the gas-phase reaction Co(iPr-amd)3 → Co(iPr-amd)2 + iPr-amd (iPr-amd: N,N'-diisopropylacetamidinato) was studied in PBE0-D3(BJ) (remark: not checked against measurements; the functionals disagree widely), where its BDE_298 equals 128.4 kJ/mol and its ΔrS(298 K, 1 bar) equals 303 J/(mol K).

Within PBE0-D3(BJ)//ωB97X-D3(BJ), the product complex of the gas-phase reaction CoCp(CO)2 + C6H5OH → Co(OC6H5)(CO)2 + CpH (singlet; second reactant: a molecular model of a phenolic hydroxyl; surface modeled: an oxidised carbon mask, or a resist) (remark: not checked against measurements) is found to have an enthalpy minus the summed enthalpies of the isolated reactants, all at 298 K of 112.7 kJ/mol.

the reaction Mo(PhMe)2(g) + 3 H2(g) → Mo(s) + PhMe(g) + 7/2 C2H4(g) was studied in CCSD(T) with measured sublimation enthalpies, where its ΔH_rxn(298 K) equals -0.18 eV.

Within LC-ωPBE-D3(BJ)/SMD//B3LYP-D4, the aqueous cleavage of the Si-Si bond of Si(OSiH3)(SiH3)(OH)-SiH3 (a cluster model of silicon with oxygen) by water (alternative associative route rather than the lowest found, in neat water with 3 additional explicit waters) (remark: this method missed its lab check) is found to have a Gibbs free energy of activation ΔG‡ at 25 °C for the greatest climb from the reactants or any previously reached minimum of 102.8 kJ/mol.

Cu on Hf's site in monoclinic HfO2 in P21/c (charge +1, spin 1, about C1 symmetry, nucleus: O with 3 Hf at 2.07 to 2.17 Å and 1 O at 2.30 Å, 4.97 Å from the atom with the most spin) was studied in HSE06 (remark: a lower, rearranged state exists; the ground state is unsure), where its atomic p spin population ρ_p (PAW sphere) equals 0.197 electrons.

An O atom (neighbours Zn at 1.92 Å (which has 4 O), Zn at 2.02 Å (4 O), Zn at 2.07 Å (4 O), In at 2.16 Å (5 O)) in amorphous In-Zn mixed oxide with a molar In-to-Zn ratio of 1:1 (defect-free, melt-quenched sample 1, broadened by 1 eV, energy scale aligned to the experimental peak of ZnO) was studied in r²SCAN with a full core hole (remark: such values missed their lab check; a learned potential made the glass), where its O K-edge XANES onset energy at σ = 0.25 Mb equals 532.11 eV, its centroid energy of the O K-edge absorption spectrum between 528 and 548 eV equals 538.26 eV, its energy of the 1st of 2 peaks in the oxygen K-edge X-ray absorption spectrum equals 535.1 eV and its energy of the 2nd of 2 peaks in the O K-edge XANES equals 539.1 eV.

Within transition-state theory on ωB97M-V//PBE0-D3(BJ) with Lindemann falloff, the gas-phase reaction RhO2 → Rh + O2 (remark: this method missed its lab check on main-group rates; unsure, as CCSD(T) disagrees; spin-contaminated) is found to have a log₁₀ of the unimolecular rate constant k_uni (s⁻¹) at 300 °C in 100 Pa of N2 of -15.5.

Within r2SCAN, an O atom (bonded to 1 Ga and 2 Zn; 2.74 Å from the defect) at interstitial H (charge -1; as H on metal; nearest metals Ga at 1.6 Å, Zn at 2.4 Å, Ga at 3.3 Å, Zn at 3.4 Å and Zn at 3.5 Å) in low-density a-InGaZnO4 (ρ = 4.75 g/cm³) (remark: not checked against measurements; a learned potential made the glass; usually not the lowest form at this charge; without the cell's charged background, about 0.2 eV higher per unit of positive charge; with the core hole its sign may differ) is found to have an O 1s binding energy shift without final-state effects, relative to the O average in the defect-free film of -0.12 eV and an initial-state contribution to the O 1s binding energy shift, referenced to the same atom with no defect present of -0.25 eV.

Within ωB97M-V//ωB97X-D3(BJ), the pre-reactive complex in the gas-phase reaction of PtCl2(CO)2 with CH3CH(CH3)OH forming Pt(CH3CH(CH3)O)Cl(CO)2 and HCl (singlet spin state) (remark: not checked against measurements) is found to have an enthalpy minus the summed enthalpies of the isolated reactants, all at 298 K of -30.5 kJ/mol.

fragmentation of a free RhS molecule into the Rh⁻ anion and atomic sulfur upon electron capture was studied in ωB97M-V//ωB97X-D3(BJ) (remark: not checked against measurements; an atom's spin-orbit lowering may be too small), where its 0 K thermochemical limit for the reaction equals 2.56 eV.

Within r²SCAN+rVV10, the reaction C5H13O2Si* → C3H7* + C2H6O2Si* at a full inhibitor layer of trimethoxy(propyl)silane (bound by Si(nPr)(OMe)3 → SiC5H13O2* + CH3O*; 1.7 per nm²) on clean TiN (100) facet (supercell area of 1.78 nm²) (remark: this method missed its lab check on layers' densities and losses; an unconfirmed saddle; the saddle may be that of another motion) is found to have a barrier height of 1.63 eV.

Within scalar-relativistic PBE0, a single gas-phase pair of neutral K and Re atoms (lowest potential curve found, separated-atom asymptote set to zero) (remark: not checked against measurements; lacks spin-orbit coupling, which matters here) is found to have an E_int at R = 1 Å of 142.9 eV, an E_int at R = 1.1 Å of 91.75 eV, an E_int at R = 1.2 Å of 60.23 eV, an E_int at R = 1.3 Å of 40.17 eV, an E_int at R = 1.4 Å of 26.83 eV and an E_int at R = 1.5 Å of 17.83 eV.

the conversion of adsorbed Al(CH3)2Cl and adsorbed RuCl4 into adsorbed Al(CH3)2Cl2 and adsorbed RuCl3 on Al-terminated RuAl(100) was studied in rev-vdW-DF2 (remark: this method puts whole depositions too far uphill; a bond is so stretched that an adsorbate may be little more than its pieces), where its energy change of the surface reaction, each species adsorbed on its own equals -0.10 eV.

Within HSE06, a V_Al-Si_Al pair in sapphire (aluminum oxide) (charge 0, spin 1, about C1 symmetry, nucleus: Si with 6 O at 1.75 to 1.88 Å, part of the defect, 3.8 Å from the atom with the most spin) (remark: the isotropic part lacks core polarization) is found to have a ²⁹Si principal hyperfine coupling constant (smallest in magnitude) of 0.01 MHz, an intermediate-magnitude principal value of the ²⁹Si hyperfine tensor of 0.49 MHz and a ²⁹Si principal hyperfine coupling constant of largest magnitude of 0.61 MHz.

Within r²SCAN+rVV10, perovskite SrTiO3:Zr (1 Zr_Ti per 4 f.u.) (P1 film, (001) orientation, epitaxially clamped to SrMoO3) (remark: not checked against measurements; for one orientation of the dopants) is found to have an E(strained) − E(stress-free) of 5.0 meV per formula unit, an in-plane stress (σ_xx + σ_yy)/2 (tensile positive) of 1.5 GPa and a biaxial strain (positive = tensile) of 0.21 %.

Within transition-state theory on r²SCAN+rVV10, the reaction MoO2Cl2 → MoO2Cl* + Cl* at a full inhibitor layer of butanal (bound by butanal → C4H7O* + ½ H2; 3.8 per nm²), less one molecule per cell, on pristine Ru(0001) (A = 1.57 nm², P = 10 Pa) (remark: not checked against measurements; the inhibitors move aside, over an unknown barrier; the product can fall back, so it assumes a further step that takes 1 s; with estimated vibrations) is found to have a base-10 logarithm of the per-site net rate in s⁻¹ at 250 °C, assuming no competing reactions of -3.6, a base-10 logarithm of the per-site net rate in s⁻¹ at 400 °C, assuming no competing reactions of -2.8 and a base-10 logarithm of the per-site net rate in s⁻¹ at 550 °C, assuming no competing reactions of -2.3.

Within PBEsol, MoBe12 in I4/mmm (r2SCAN structure) is found to have a ballistic conductance per unit area across the (001) plane of 0.448 ×10¹⁵ S/m², a ballistic conductance per unit area across the (100) plane of 0.308 ×10¹⁵ S/m², a ballistic conductance per unit area across the (110) plane of 0.320 ×10¹⁵ S/m², a ballistic conductance per unit area across the (101) plane of 0.417 ×10¹⁵ S/m² and a ballistic conductance per unit area across the (111) plane of 0.400 ×10¹⁵ S/m².

Within PBEsol ΔSCF on r²SCAN+rVV10 geometries, a surface Co atom (bonded to 7 Si, and to Al of the adsorbate; 0.6 Å below the adsorbate-free surface's top heavy atom; one of 2 alike) beside reacted AlHMe2 (split into CH3Al (on Co and Si), H (on Co and Si) and CH3 (on Si)) on CoSi2(111) (bare, Si-Co-Si termination) (surface coverage 0.91 nm⁻²) (remark: its lab check passed, but had no case like this; its calibration, in a metal, may not carry over; other products may be lower) is found to have a Co 2p3/2 core-electron binding energy (CEBE) from E_F on a scale anchored to one measured line of 778.33 eV.

a single Ti impurity on a subsurface Ni site 3.4 Å deep in ferromagnetic Ni(100) was studied in RPBE on rescaled rev-vdW-DF2 geometries (remark: the same calculation in rev-vdW-DF2 missed its lab check on pure metals), where its ΔE for host + Ti(s) → host with Ti replacing one Ni + Ni(s, ferromagnetic) equals -1.40 eV and its ΔE_seg (this site minus the equivalent site at 5.2 Å depth) equals 0.02 eV.

Within harmonic transition-state theory on optB88-vdW//rev-vdW-DF2, WO(OH)Cl2(a) → WO2Cl2(a) + H(a) on the Si-terminated (112) face of the tetragonal polymorph of WSi2 (remark: the same calculation in rev-vdW-DF2 missed its lab check on barriers; the surface itself rearranges) is found to have a log10 of the rate constant of the forward reaction in s⁻¹ at 200 °C of 7.1, a log10 of the rate constant of the forward reaction in s⁻¹ at 300 °C of 8.2 and a log10 of the rate constant of the forward reaction in s⁻¹ at 400 °C of 9.0.

hexagonal Ti2AlN in P6_3/mmc, #194 ((0001)-oriented single crystal, current in the (0001) plane at 90° to [11-20], completely diffuse boundary scattering at the surfaces) was studied in r²SCAN + a Boltzmann size-effect model (remark: not checked against measurements; its bulk resistivity comes from a calculation that missed its lab check), where its resistivity at 295 K for a film thickness of 5 nm equals 22.2 μΩ·cm, its resistivity at 295 K for a film thickness of 10 nm equals 18.9 μΩ·cm and its resistivity at 295 K for a film thickness of 20 nm equals 17.3 μΩ·cm.

Within rev-vdW-DF2, monolayer SnSe2 on a polar monolayer of CuInP2Se6 (√3×√3 on 1×1 cells, rotated by 30°, the polar layer strained to fit, the polar layer's dipole away from SnSe2, which lies on its side without the Cu) (remark: not checked against measurements) is found to have a top of the SnSe2 valence band referred to the vacuum level under the polar layer of -5.722 eV, a ΔE_C (SnSe2 − polar layer) of 0.147 eV and a conduction band edge E_c of SnSe2 with respect to the vacuum level beneath the polar layer of -4.962 eV.

Within HSE06, Br_O in bixbyite indium(III) oxide in Ia-3, #206 (ground-state structure at each charge state q) (remark: not checked against measurements) is found to have an ε(2+/+) − E_v of 0.37 eV, a ∂(ε(+2/+1) − E_VBM)/∂P of -9 meV/GPa and a d[E_C − ε(+2/+1)]/dP of 46 meV/GPa.

Within rev-vdW-DF2//r²SCAN+rVV10, the reaction NH2* + benzaldehyde → N=C7H6* + H2O on a-Si3N4 surface bearing 4.3 NH2 groups and 4.3 NH groups per nm² (supercell area of 1.16 nm²) (remark: not checked against measurements; its edge-sharing tetrahedra may be unusually reactive; one patch of a glass that a learned potential made; the slab has a lower form) is found to have a reaction energy from the separated reactants to the adsorbed products of -0.69 eV, a net reaction energy with reactants and products at infinite separation of -0.09 eV and a desorption energy of the gaseous by-product of 0.60 eV.